Computed values

| Formula | Space group | System | Functional | Remark | Result |
|---|---|---|---|---|---|
| InGaZnO4 in the amorphous phase | - | O atom (neighbours Zn at 1.90 Å (which has 5 O), In at 2.04 Å (5 O), In at 2.19 Å (6 O)), non-defective cell, melt-quench realization 2, spectrum broadened by 1 eV, photon energies calibrated using the experimental ZnO peak | r2SCAN with half a core hole | such values missed their lab check; a learned potential made the glass | onset of the O K-edge absorption (where the cross-section reaches 0.25 Mb) 530.98 eV; centroid of the O K-edge absorption (over 528 to 548 eV) 538.51 eV; peak energy of the O K-edge absorption (1st of 3 peaks) 533.3 eV; peak energy of the O K-edge absorption (2nd of 3 peaks) 537.0 eV; peak energy of the O K-edge absorption (3rd of 3 peaks) 539.3 eV |
| hexagonal aluminum diboride | No. 191 | - | r2SCAN + Boltzmann transport with electron-phonon scattering | this method missed its lab check on Hall coefficients for a constant mean free path | ordinary weak-field Hall coefficient at 295 K (negative if electron-like) (field along a) -1.63 ×10⁻¹⁰ m³/C; ordinary weak-field Hall coefficient at 295 K (negative if electron-like) (field along c) 0.329 ×10⁻¹⁰ m³/C; ordinary weak-field Hall coefficient at 295 K (negative if electron-like) (averaged over directions) -0.974 ×10⁻¹⁰ m³/C; phonon-limited Hall mobility at 295 K (from the means over directions) 25 cm²/(V s) |
| AlH3(N(CH3)3) adsorbed on Al/Ni-terminated NiAl(110) precovered with 22.4 Ni per nm² | - | 0.94 nm² cell | rev-vdW-DF2 | a bond is so stretched that an adsorbate may be little more than its pieces; an adsorbed state may be short-lived; it may split as it lands | shortest bond from adsorbate Al to surface Ni 2.28 Å; shortest bond from adsorbate H to surface Ni 1.60 Å; Al-N bond length within the adsorbate 2.04 Å; C-N bond length within the adsorbate 1.49 Å; longest Al-H bond length within the adsorbate 1.79 Å |
| S-substituted monoclinic HfO2(-111) (6.9 O/nm² replaced, initially bare surface) | - | cell area 1.31 nm² | r2SCAN+rVV10 | a rebuilt layer, which a real surface needn't reach; from a provisional projection | mean ICOHP of the intact back bonds to O before the modification (surface Hf bonded to 1 S of the added atoms) -4.48 eV; mean ICOHP of the intact back bonds to O after the modification (surface Hf bonded to 1 S of the added atoms) -4.67 eV |
| α-cristobalite SiO2(101) with 4.9 single silanols per nm² | - | band of the O-H stretch of OH bonded to Hf (the 3rd highest in wavenumber of 3 such; one mode per cell) at the reacting site before the step Hf-O-H* + SiH3(NiPr2) → Hf-O-SiH3* + HNiPr2 (earlier: HfCl4 binds at O-H and loses Cl as HCl, then H2O replaces the grafted group's Cl with OH, releasing HCl (three times)), 1.6 nm² cell | PBEsol | not checked against measurements | infrared intensity (per cell, field normal to the surface) 23 km/mol |
| rutile TiO2 with 3 Ti replaced by Ce in a supercell of 8 formula units | - | single SQS, zero stress, space group C2, ideal rutile axes with a ≤ b | LDA | not checked against measurements; the cell is polar, so this may be a frozen ferroelectric's response; undoped rutile TiO2 comes out much too soft; includes local shifts around the defects | ionic polarization from formal charges 11.8 μC/cm² |
| gaseous IrCp(thf) | - | name: (cyclopentadienyl)(tetrahydrofuran)iridium | ωB97X-D3(BJ) | a ground state's spin is unsure | shortest Ir-C distance (center to ligand) 2.149 Å; longest Ir-C distance (center to ligand) 2.324 Å; Ir-O distance 2.126 Å; Cp-Ir-O angle 146 degrees |
| rhombohedral alumina | No. 167 | corundum crystal structure, triaxial tension with σ1 = σ2 = σ3 | r2SCAN | - | hydrostatic tensile stress (at 0.8% mean linear strain) 5.86 GPa; hydrostatic tensile stress (at 2% mean linear strain) 13.6 GPa; hydrostatic tensile stress (at 4% mean linear strain) 24.0 GPa; hydrostatic tensile stress (at 6% mean linear strain) 31.8 GPa; hydrostatic tensile stress (at 8% mean linear strain) 37.5 GPa |